DFT results

compound, system, theory, remark, result
NO adsorbed on bare Ir(111), "coverage 0.98 per nm², intact", r²SCAN+rVV10, this method missed its lab check, adsorption energy E_ads (negative = exothermic) -2.14 eV
O vacancy occupied by a single H atom in amorphous In-Ga-Zn-O (In:Ga:Zn = 1:3:6), mean over sites, DD-PBE0 + transition-state theory with r²SCAN prefactors, a learned potential made the glass; not checked against measurements, "log10(k/s⁻¹) for the lowest-barrier M–H → hydroxyl conversion at 100 °C, q = +1 -3.6; log10(k/s⁻¹) for the lowest-barrier M–H → hydroxyl conversion at 250 °C, q = +1 1.1; log10(k/s⁻¹) for the lowest-barrier M–H → hydroxyl conversion at 400 °C, q = +1 3.8"
"indium zinc oxide (amorphous, 1 In per 1 Zn)", "O atom (neighbours Zn at 1.96 Å (which has 4 O), In at 2.03 Å (5 O), In at 2.13 Å (5 O); 2.53 Å from the defect) at an O vacancy (charge +2; the missing O was bonded to 4 In; nearest metals In at 2.1 Å, In at 2.3 Å, In at 2.6 Å, In at 2.7 Å and Zn at 3.0 Å), 1 eV broadening, energy scale calibrated to ZnO's measured peak", r²SCAN with a full core hole, such values missed their lab check; a learned potential made the glass; includes a lasting rearrangement of the glass, "O K-edge onset energy (σ = 0.25 Mb) 530.81 eV; O K-edge XAS centroid (528–548 eV) 538.27 eV; E_peak (O K-edge XAS, peak 1 of 3) 532.2 eV; energy of the 2nd of 3 maxima in the oxygen K-edge X-ray absorption spectrum 536.4 eV; hν at O K-edge XAS peak 3 of 3 539.9 eV"
one Y atom on free-standing monolayer h-BN with a single N vacancy, -, r²SCAN+rVV10, this method missed its lab check; a lower path may be missing, "relative energy of the permeation transition state (reference: isolated atom) 0.99 eV; transition-state energy of through-layer migration, bulk yttrium as reference 5.33 eV; energy relative to an adatom on the pristine sheet at the transition state for passing through 1.61 eV"
β-Si3N4(0001) with 6.0 NH2 and 6.0 NH per nm², "surface N atom (bonded to 2 Si, and to Si of the adsorbate; 1.4 Å below the adsorbate-free surface's top heavy atom) beside the adsorbed product of the step N-H* + N-SiHCl2* → (N)2SiHCl* + HCl (earlier: SiHCl3 binds at N-H and loses Cl as HCl), coverage 0.67 per nm²", HSE06 ΔSCF on r²SCAN+rVV10 geometries, "its lab check passed, but had no case like this; the product may have lower forms", N 1s XPS peak position on a binding-energy scale zeroed at the adsorbate-free surface's vacuum level and calibrated with one measured line 401.04 eV; ΔBE(N 1s) vs. the substrate peak 0.61 eV
"thermal ALD of WSi2 on Si-terminated tetragonal WSi2(112) from W(CH3)6, then SiH3Cl", "doses: 10 Pa for 2 s then 100 Pa for 10 s, with 5 s purges", a mean-field microkinetic model on r²SCAN+rVV10//rev-vdW-DF2 (worse than guessing on published processes), "this model missed its lab check; growth from the precursor alone may be false; the model has no sink for the precursor's carbon, so any that stays limits growth; some by-products' volatility is assumed; saturation is unsure, as dense layers rebuild the surface; no growth of WSi2, with solid C favoured; that may be false, as this functional puts deposition too far uphill; not yet steady", net Si atom uptake per ALD cycle at 200 °C 0.024 atoms/nm²; net W atom uptake per ALD cycle at 200 °C 0.012 atoms/nm²
atomic Si adsorbed on Si-terminated tetragonal MoSi2(112) precovered with 14.5 O per nm², 1.24 nm² cell, optB88-vdW//rev-vdW-DF2, "the same calculation in rev-vdW-DF2 missed its lab check on clean surfaces; the surface itself rearranges; the layer rearranges into a higher form than its reference, and a lower one may exist; the layer has a lower arrangement that the search missed; may include a further rebuilding of the surface", formation energy relative to SiH4(g) and H2(g) 1.90 eV; change in adsorption energy relative to the clean surface (positive = weaker binding) 1.92 eV
clean Si(100)-p(2×2) with buckled dimers vs. amorphous HfO2 with 6.7 OH/nm², "initial uptake of SnCl4 with no inhibitor, precursor at 10 Pa", transition-state theory on rev-vdW-DF2//r²SCAN+rVV10 (no better than guessing on published processes), "this method missed its lab check on sticking probabilities; first steps on ideal surfaces, not a film's selectivity; one patch of a glass that a learned potential made; the limits are for a further step that takes 1 s or no time; this approach missed its lab check on selectivity; uptake on HfO2 may be too high; uptake on bare Si may be too high", "lower bound for the base-10 logarithm of the ratio of uptake rates on clean, unterminated Si versus HfO2 at 400 °C 0.2; lower bound for the base-10 logarithm of the ratio of uptake rates on clean, unterminated Si versus HfO2 at 550 °C 0.9; upper bound on log10 of the ratio of the uptake rate on bare Si to that on HfO2 at 400 °C 1.6; upper bound on log10 of the ratio of the uptake rate on bare Si to that on HfO2 at 550 °C 2.0"